{"compound": "orthorhombic Hf2SrRaO6", "space_group": "Pmma", "method": "r²SCAN", "net moment [μB per atom]": 0.00}
{"compound": "monoclinic SnPbNa2O4", "space_group": "P2/c", "method": "r²SCAN", "net moment [μB per atom]": 0.00}
{"compound": "SnBi2", "space_group": "P-3m1", "method": "r²SCAN", "net moment [μB per atom]": 0.00}
{"compound": "orthorhombic NbBaS3", "space_group": "Pma2", "method": "r²SCAN", "net moment [μB per atom]": 0.06}
{"compound": "orthorhombic PtRb2O2", "space_group": "Immm", "method": "HSE", "net moment [μB per atom]": 0.00}
{"compound": "orthorhombic FeLa3O5", "space_group": "Pmmm", "method": "r2SCAN+U", "net moment [μB per atom]": 0.00}
{"compound": "tetragonal Au2HoSi2", "space_group": "I4/mmm", "method": "GGA-PBEsol", "remark": "4f moments left out", "net moment [μB per atom]": 0.00}
{"compound": "KMnFeSe2", "space_group": "Pmn21", "method": "r²SCAN", "remark": "the magnetic order is undecided", "net moment [μB per atom]": 0.00}
{"compound": "tetragonal Ce3BaO4Cl4", "space_group": "P4mm", "method": "GGA-PBE", "net moment [μB per atom]": 0.00}
{"compound": "NaMgScF6", "space_group": "R3", "method": "r2SCAN+U", "net moment [μB per atom]": 0.00}
{"compound": "orthorhombic ReCrW2B4", "space_group": "Pmm2", "method": "r²SCAN", "net moment [μB per atom]": 0.00}
{"compound": "Sr3Ga2P4", "space_group": "C2/c", "method": "r²SCAN", "net moment [μB per atom]": 0.00}
{"compound": "monoclinic Cr4F11", "space_group": "C2/c", "method": "r²SCAN", "net moment [μB per atom]": 0.00}
{"compound": "orthorhombic MgNdCsTe3", "space_group": "Cmcm", "method": "GGA-PBE", "remark": "4f moments left out", "net moment [μB per atom]": 0.00}
{"compound": "monoclinic Ni2SiP3", "space_group": "Pm", "method": "r²SCAN", "net moment [μB per atom]": 0.00}
{"compound": "CuCrSe2", "space_group": "P3m1", "method": "r²SCAN", "net moment [μB per atom]": 0.00}